DFT results

a shorted capacitor of polar (Pca21) Hf0.5Zr0.5O2 (001) between Ti-ended TiN(111) electrodes, 8 cation planes thick, ordered alloy, rock-salt TiN strained to fit the film, abrupt single-domain model, polarization counted from cubic fluorite, polarized from bottom to top, with one added O atom between cation planes 5 and 6 from the bottom, one per 79 Å², neutral cell / PBEsol with a finer k-mesh on r2SCAN+rVV10 geometries (remark: not checked against measurements; the added atom left the layer that it was put in; the film became distorted at an interface) / formation energy of the added O (relative to O2 at 0 K, uncorrected): -4.34 eV